Calculated properties

At the DD-PBE0 on HSE06 geometries level, the Al–Li complex (Al_{Si}–Li_{i}) in quartz (SiO2) (P3_221, No. 154) (-1 charge state, S = 1/2, symmetry close to C1) (remark: this charge is never the stable one) shows a total spin population on the Al atoms of 0.00 electrons, a total spin population on the Li atoms of 0.01 electrons, a total spin population on the O atoms of 0.46 electrons and a total spin population on the Si atoms of 0.53 electrons. At the r2SCAN level, one impact of a neutral 50 eV Ar atom on clean TiN(100) (incident at 30° from the normal, on a line that passes 0.06 Å from N at the top and 1.98 Å from Ti 0.2 Å below the top, slab at 0 K) (remark: not checked against measurements; one trajectory, not a mean) shows a net energy change of the relaxed slab plus any departed species at rest, relative to the pristine slab and the free projectile of 4.73 eV. At the HSE06 ΔSCF on r2SCAN+rVV10 geometries level, a C atom (in C3H8O2Ti; bonded to H, O and 2 C) of the adsorbed product of the step (O)2Ti(OiPr)2* + H2O → (O)2Ti(OH)(OiPr)* + iPrOH (earlier: Ti(OiPr)4 binds at O-H and loses OiPr as iPrOH, then the grafted group loses OiPr as iPrOH to another O-H) on OH-terminated anatase TiO2(001) (4.7 terminal OH nm⁻²) (surface concentration Γ = 0.78 nm⁻²) (remark: not checked against measurements; the real surface's full reconstruction is left out; the product may have lower forms) shows a core-level C 1s binding-energy shift (relative to C bonded to H, O and 2 C in gaseous Ti(OiPr)4) of -0.15 eV. According to PBEsol ΔSCF on r2SCAN+rVV10 geometries, an N atom (bonded to 2 C and Hf; one of 2 alike) of intact adsorbed Hf(NEtMe)4 on 0.5 ML O(3-fold hollow)/Mo(110)-(2×1) (surface concentration Γ = 0.55 nm⁻²) (remark: its lab check passed, but had no case like this; at best metastable, as a reacted form is lower) has a N 1s core-level binding energy relative to E_F (calibrated against one experimental peak) of 397.49 eV. At the r2SCAN level, Fe diffusion by exchange with a vacancy in Ti (P6_3/mmc, No. 194) (substitutional on the Ti site, paired with V_Ti) shows a μ(Fe) at the transition state of 2.55 μB, a saddle-point relaxation volume of -11.2 Å3 and a minimum Fe-Ti distance at the transition state of 2.39 Å. At the r2SCAN+rVV10 on rescaled r2SCAN geometries level, the Cl interstitial in MoSi2 (I4/mmm, No. 139) (Cl at its most stable position, relative to Cl2 gas) (remark: not checked against measurements) shows a solution energy E_sol excluding zero-point energy of 8.12 eV and a heat of solution with the ZPE correction calculated in r2SCAN of 8.17 eV. At the r2SCAN on r2SCAN+rVV10 geometries level, reacted SF6 (split into F3S (with no bond to the surface) and 3 × F (on Cu)) on bare Cu(100) (coverage 0.99 per nm²) (remark: other products may be lower) shows a work function after adsorption of 4.62 eV. At the RPBE//r2SCAN+rVV10 level, the removal of one surface atom as CCl4(g) on 4H-SiC(11-20) dosed from the pristine state to 11.2 adsorbed HCl per nm² (in-plane supercell area: 1.07 nm2) (remark: not checked against measurements; a rebuilt layer, which a real surface needn't reach; an upper bound) shows an energy cost of removal at the easiest site found, with any ligands abstracted from the surface of 7.13 eV. At the r2SCAN on HSE06 geometries level, Si on Al's site in θ-Al2O3 (C2/m) (charge 0, spin 1/2, on the Al site with 4 O at a mean 1.77 Å, about C1 symmetry, nucleus: Al with 4 O at 1.77 to 1.83 Å, 2.56 Å from the atom with the most spin) (remark: this charge is never the stable one; the isotropic part lacks core polarization) shows an isotropic component of the aluminum-27 hyperfine interaction of 144 MHz and a ²⁷Al anisotropic hyperfine constant b (A∥ = a + 2b) of 14.9 MHz. At the r2SCAN + T-matrix level, Co substituting for Ge in zinc-blende GeSi (ordered host, defect in charge state -1) (remark: not checked against measurements; rough, as its electronic state depends on the k-points; the real, disordered material conducts heat much less well; rough, as its distortion may be an artifact of one k-point) shows a lowest resonant phonon-scattering frequency, sharp or broad, from the scattering phase shifts of 2.0 THz. At the r2SCAN level, N on O's site next to Na on Mg's site in MgO (Fm-3m) (charge +4, Cs symmetry, local vibrational mode: the highest of 3) (remark: its lab check passed, but had no case like this) shows a harmonic frequency of 956 cm⁻¹ and a harmonic wavenumber after ¹⁴N → ¹⁵N isotopic substitution at the defect N atom of 934 cm⁻¹. According to harmonic transition-state theory on r2SCAN+rVV10//rev-vdW-DF2, SiH2Cl2* → SiH2Cl* + Cl* on Co/Si-terminated CoSi(100) with 1.9 (EtCp) per nm² already adsorbed (periodic surface cell of 1.56 square nanometres) (remark: the same calculation in rev-vdW-DF2 missed its lab check on clean surfaces' barriers; it may split as it lands; the barrier may be too high, as the path starts above the reactants' lowest state; the slab's lower magnetic state isn't used) has a log10(k_f/s⁻¹) at 200 °C of 5.0, a log10(k_f/s⁻¹) at 300 °C of 6.3 and a log10(k_f/s⁻¹) at 400 °C of 7.3. According to r2SCAN, an O atom (bonded to 2 Ga and 1 Zn; 2.90 Å from the defect) at an O vacancy holding one H (charge -1; as H on metal; the missing O was bonded to 1 In, 1 Ga and 1 Zn; nearest metals Zn at 1.7 Å, Ga at 1.9 Å, In at 2.6 Å, Ga at 3.0 Å and Ga at 3.4 Å) in amorphous In-Ga-Zn oxide (In:Ga:Zn = 1:2:1) (remark: such values missed their lab check; a learned potential made the glass; it may ionize in a larger cell; metals trap two of the electrons, and in HSE06 such forms are almost never as stable as charge +1) has a ¹⁷O quadrupolar coupling constant C_Q of 5.33 MHz and an EFG asymmetry parameter η of 0.04. At the LDA on r2SCAN+rVV10 geometries level, a short-circuited ZrN(111)/HfO2(001)/ZrN(111) capacitor with a polar Pca2_1 film and Zr-terminated electrodes (single-domain slab with 8 cation planes, rock-salt-structured ZrN strained to match it, abrupt contacts, P = 0 for cubic fluorite) (remark: the same calculation in r2SCAN+rVV10 missed its lab check; the electrode is strained by up to 6.9%; includes any change in the interface's bonding) shows an n-type SBH difference between polarization states (away from minus toward the electrode) of 0.33 eV. At the RPBE//rev-vdW-DF2 level, the reaction CH3C(CH)CH2* → CH3CCH2* + CH* on Al/Cu-terminated η2-CuAl(001) (axes b < c < a) (remark: not checked against measurements) shows a reaction energy at infinite separation of the adsorbed species of 0.92 eV. According to PBE0-D3(BJ) on r2SCAN+rVV10 geometries, the reaction Ta-N + HBr → Ta-Br + H-N of one molecule with one Ta-N bond in Ta3N5 in non-crystalline form (reaction at one typical 2.04 Å bond, where the attacked Ta has 5 N ligands and the departing N binds 4 Ta at 97°, 98° and 140° to that bond) (remark: the same calculation in r2SCAN+rVV10 missed its lab check on reaction energies; a learned potential made the glass; other bonds change too; the search is unsure in glasses with a metal; the molecule splits at another bond first; the attacked bond doesn't fully break) has a reaction energy relative to the gas-phase molecule and the pristine glass (negative = exothermic) of 1.73 eV.